Computed values

When YCdSbTe (P3m1) is calculated with HSE06 hybrid DFT, the computed least direct gap is 1.81 eV and the density is 5.75 g/cm³.
We ran PBEsol+DMFT at 600 K with a fixed double counting, paramagnetic on La<sub>5</sub>Co<sub>19</sub> (R-3m) (double counting: fixed, kelvin: 600) and found that its paramagnet's gap by DMFT is 0.0 eV, its mass enhancement by DMFT is 2.2, its electronic heat capacity coefficient γ by DMFT, per formula unit is 317.0 mJ/(mol K²), its paramagnet's largest lasting local moment along one axis by DMFT is 0.9 μB and its largest instantaneous local moment along one axis by DMFT is 1.62 μB.
We ran r2SCAN meta-GGA on Rb<sub>2</sub>BeP<sub>2</sub> (Cmc2<sub>1</sub>) and found that its formation energy is -0.52 eV/atom.
We ran r2SCAN meta-GGA on BaIrSb (I41md) (no spin) and found that its formation energy is -0.65 eV/atom.
We ran r²SCAN+rVV10 on Cs<sub>2</sub>Cu<sub>2</sub>Cl<sub>5</sub> (P4/mmm) and found that its largest atomic moment is 0.37 μB, its magnetisation is 0.00 T, its size of the spin polarisation at Fermi level is 0.0 % and its lead of parallel spins over the best other order is -13 meV per magnetic atom.
We ran r2SCAN meta-GGA on TaRh3H (Pm-3m) and found that its bulk modulus is 282 GPa.
We ran r2SCAN meta-GGA on BaCuSF (Cmcm) and found that its net magnetic moment is 0.00 μB/atom.
We ran r²SCAN+U on TmNiO<sub>3</sub> (P2<sub>1</sub>/c) (remark: 4f moments left out) and found that its largest atomic moment is 1.48 μB, its magnetisation is 0.23 T and its lead of parallel spins over the best other order is 24 meV per magnetic atom.